Simulation summary

Formula; Case; Functional; Summed IAO partial charge of the outer waters [e]
[MoO2(O2)(H2O)2] in water; "roughly trigonal prismatic, singlet, ligand bound by 2 O; ligand, in any protonation state: peroxide"; ωB97M-V/SMD//B3LYP-D4 with 12 explicit outer waters; 0.25